According to r²SCAN+rVV10, a free-standing ZrO2 slab (parent phase: monoclinic P21/c, orientation: (001), cation layers: 6) (2×1 cell, bare, doped with 1 Ge for Zr per 54 Å² cell, dopants in the middle layers) (remark: not checked against measurements; the doped film is only metastable) has a Ge solution energy with rutile GeO2 as reactant and monoclinic ZrO2 as product of 0.632 eV per Ge and an unsigned change in vacuum-level step relative to the undoped film of 0.16 eV.
According to PBEsol on r²SCAN+rVV10 geometries, a free-standing (110) film of 6 cation layers cut from rutile (P42/mnm) TiO2 (2×1 cell, bare, doped with 1 Ge for Ti per 38 Å² cell, dopants in the outermost cation layer) (remark: not checked against measurements) has a solution energy (taking up rutile GeO2 and giving off rutile TiO2) of 0.215 eV per Ge and a change in E_vac(dopant side) − E_vac(far side) due to doping of 0.02 eV.
According to LDA on r²SCAN+rVV10 geometries, a free-standing Hf0.5Zr0.5O2 slab (parent phase: monoclinic P21/c, orientation: (-111), cation layers: 6) (Hf and Zr in alternate planes, with 2 H2O taken up on each face, doped with 1 Ge for Hf per 44 Å² cell, dopants in the second cation layer at the face with the higher vacuum level before doping) (remark: not checked against measurements) has a Ge solution energy with rutile GeO2 as reactant and monoclinic HfO2 as product of 0.937 eV per Ge.